{"compound": "Ba2FeTaO6", "space_group": "P4/mmm", "system": "neutral Ba interstitial, 30-atom cell", "method": "DFT (r2SCAN)", "remark": "not the ground state", "DOS within ~0.4 eV of E_F [states/eV per atom]": 0.174, "spin polarization ratio near the Fermi energy [%]": -59.33, "net spin magnetisation per cell [μB]": 13.04, "max. atomic spin moment m_s [μB]": 3.686}
{"compound": "B2 PdAl", "system": "palladium-site gallium (GaPd), 1 in 16", "method": "HISS", "DOS within ~0.4 eV of E_F [states/eV per atom]": 0.236}